DFT results

Q: What does r2SCAN give for BaCdO (P4/nmm)?
A: The shear modulus is 25 GPa and the tensile modulus is 66 GPa.

Task: estimate the r2SCAN result for NiCu2Be3 (P-3m1).
Answer: shear modulus 79 GPa and tensile modulus 205 GPa

Task: estimate the r2SCAN result for Mn9Pt2B8 (I-4m2).
Answer: shear modulus 147 GPa and tensile modulus 363 GPa

Task: estimate the r2SCAN result for TiNb3O4 (I4/mmm).
Answer: shear modulus 152 GPa and tensile modulus 379 GPa

Task: estimate the r2SCAN result for Co2RuAl3 (P-3m1).
Answer: shear modulus 134 GPa and tensile modulus 331 GPa

Task: estimate the r²SCAN+rVV10 result for TlGaCl6 (P21212).
Answer: shear modulus 5 GPa and tensile modulus 13 GPa

Q: What does r2SCAN give for CaCu3V4O12 (Im-3)?
A: The shear modulus is 124 GPa and the tensile modulus is 317 GPa.

Task: estimate the r2SCAN result for Hf3Co2Si3 (Cmcm).
Answer: shear modulus 112 GPa and tensile modulus 279 GPa

Q: What does r²SCAN+rVV10 give for Sr9Bi2Te6 (P-1)?
A: The shear modulus is 19 GPa and the tensile modulus is 47 GPa.

Task: estimate the r²SCAN+rVV10 result for Cu3TaPdTe4 (P-43m).
Answer: shear modulus 22 GPa and tensile modulus 61 GPa

Task: estimate the r²SCAN+rVV10 result for ZrTiFeNiSb2 (R3m).
Answer: shear modulus 81 GPa and tensile modulus 206 GPa

Q: What does PBEsol give for K3Sc7Zr3S15 (Cm)?
A: The shear modulus is 25 GPa and the tensile modulus is 64 GPa.

Task: estimate the r²SCAN+rVV10 result for InSn2Sb (I-42d).
Answer: shear modulus 21 GPa and tensile modulus 54 GPa

Q: What does r2SCAN give for orthorhombic LaScO3?
A: The shear modulus is 86 GPa and the tensile modulus is 221 GPa.

Q: What does r²SCAN+rVV10 give for Mg3ZnSb2N6 (P21)?
A: The shear modulus is 65 GPa and the tensile modulus is 167 GPa.

Q: What does r2SCAN give for RbCuAu4 (Cmmm)?
A: The shear modulus is 29 GPa and the tensile modulus is 77 GPa.